{"formula": "Nb₂Ni₂Pd", "sg": "P4/mbm", "xc": "r2SCAN meta-GGA", "Ni–Ni nearest-neighbor distance [Å]": 2.39, "dNN(Nb–Ni) [Å]": 2.48, "dNN(Ni–Pd) [Å]": 2.64}
{"formula": "LaCu₂ZnAl", "sg": "I4̄m2", "xc": "r2SCAN meta-GGA", "dNN(Cu–Al) [Å]": 2.51, "Cu–Cu nearest-neighbor distance [Å]": 2.51, "dNN(Cu–Zn) [Å]": 2.51, "dNN(La–Cu) [Å]": 3.20}